Simulation summary

formula	case	method	remark	result
Si dangling bond (backed by two Si and one O) with added F near the interface of SiO2 on Si0.75Ge0.25(001) strained to Si	0.8 Å from interface 2 on the Si0.75Ge0.25 side	HISS	one site in one model; the site was built around H, so may be tight; a lower structure may be missing; not checked against measurements	passivation reaction energy (negative if exothermic) exchanging atoms with F2 molecules (Fermi level at mid-gap of Si0.75Ge0.25) -5.09 eV; passivation reaction energy (negative if exothermic) from HF, releasing 1/2 H2 (Fermi level at mid-gap of Si0.75Ge0.25) -2.05 eV
regular Si-Si bond near the Si4O5N2/Si(001) interface with 2 F atoms added	0.1 Å from interface 2 on the amorphous Si4O5N2 side	HSE06	one site in one model; a lower state of another sort isn't counted; not checked against measurements	passivation reaction energy (negative if exothermic) exchanging atoms with F2 molecules (Fermi level at mid-gap of Si) -6.83 eV; passivation reaction energy (negative if exothermic) from 2 HF, releasing H2 (Fermi level at mid-gap of Si) -1.02 eV
near-interfacial V_O defect with one F atom added, a-ZrO2 on a-Al2O3	0.1 Å from interface 1 on the amorphous Al2O3 side	HSE06	one site in one model; includes a wider rearrangement of the stack; a lower structure may be missing; not checked against measurements	passivation reaction energy (negative if exothermic) exchanging atoms with F2 molecules (Fermi level at mid-gap of amorphous ZrO2) -4.07 eV; passivation reaction energy (negative if exothermic) from HF, releasing 1/2 H2 (Fermi level at mid-gap of amorphous ZrO2) -1.17 eV
an O vacancy with added F near the interface of SiO2 on 4H-SiC(11-20)	0.6 Å into the amorphous SiO2 from interface 1	r²SCAN	one site in one model; not checked against measurements	passivation reaction energy (negative if exothermic) exchanging atoms with F2 molecules (Fermi level at mid-gap of 4H-SiC) -3.85 eV; passivation reaction energy (negative if exothermic) from HF, releasing 1/2 H2 (Fermi level at mid-gap of 4H-SiC) -1.03 eV
N_2O≡Si• dangling bond with added F, near the Si2N2O/Si(001) interface	3.5 Å from interface 1 on the amorphous Si2N2O side	HSE06	one site in one model; the site was built around H, so may be tight; a lower structure may be missing; not checked against measurements	passivation reaction energy (negative if exothermic) exchanging atoms with F2 molecules (Fermi level at mid-gap of Si) -5.82 eV; passivation reaction energy (negative if exothermic) from HF, releasing 1/2 H2 (Fermi level at mid-gap of Si) -2.91 eV
As vacancy with added F near the interface of Al2O3 on cation-terminated In0.5Ga0.5As(001)	7.9 Å inside In0.5Ga0.5As from interface 1, the cation-terminated top In0.5Ga0.5As (001) surface capped by Al2O3	HISS	one site in one model; not checked against measurements	passivation reaction energy (negative if exothermic) exchanging atoms with F2 molecules (Fermi level at mid-gap of In0.5Ga0.5As) -4.05 eV; passivation reaction energy (negative if exothermic) from HF, releasing 1/2 H2 (Fermi level at mid-gap of In0.5Ga0.5As) -1.01 eV
normal As-As bond with an extra F atom near the Al2O3/GaAs(001) interface with As termination	1.0 Å beneath the top (001) surface of GaAs, As-terminated, in contact with Al2O3, interface 1	HISS	one site in one model; the passivant doesn't stay bonded at the defect; the defect moves or rebonds away from this site; includes a wider rearrangement of the stack; not checked against measurements	passivation reaction energy (negative if exothermic) exchanging atoms with F2 molecules (Fermi level at mid-gap of GaAs) -4.83 eV; passivation reaction energy (negative if exothermic) from HF, releasing 1/2 H2 (Fermi level at mid-gap of GaAs) -1.79 eV
regular Si-Si bond + F, near the SiO2/Si0.5Ge0.5(001) interface (Si0.5Ge0.5 strained to Si)	1.6 Å from interface 1 on the Si0.5Ge0.5 side	HSE06	one site in one model; not checked against measurements	passivation reaction energy (negative if exothermic) exchanging atoms with F2 molecules (Fermi level at mid-gap of Si0.5Ge0.5) -2.85 eV; passivation reaction energy (negative if exothermic) from HF, releasing 1/2 H2 (Fermi level at mid-gap of Si0.5Ge0.5) 0.06 eV
•N≡Al2Ga dangling bond with an added F, near the interface of SiO2 on polar-face Al0.25Ga0.75N	N-face Al0.25Ga0.75N(000-1)/SiO2, interface no. 2, 1.0 Å on the Al0.25Ga0.75N side	HSE06	one site in one model; the site was built around H, so may be tight; a lower structure may be missing; not checked against measurements	passivation reaction energy (negative if exothermic) exchanging atoms with F2 molecules (Fermi level at mid-gap of Al0.25Ga0.75N) -1.01 eV; passivation reaction energy (negative if exothermic) from HF, releasing 1/2 H2 (Fermi level at mid-gap of Al0.25Ga0.75N) 1.89 eV
a Ga dangling bond (backed by three N) with added F near the interface of HfO2 on GaN(0001)	0.7 Å into the GaN from interface 1, the Ga face, (0001), of GaN against HfO2	r²SCAN	one site in one model; the site was built around H, so may be tight; a lower structure may be missing; the passivant also bonds to other atoms; not checked against measurements	passivation reaction energy (negative if exothermic) exchanging atoms with F2 molecules (Fermi level at mid-gap of GaN) -4.09 eV; passivation reaction energy (negative if exothermic) from HF, releasing 1/2 H2 (Fermi level at mid-gap of GaN) -1.27 eV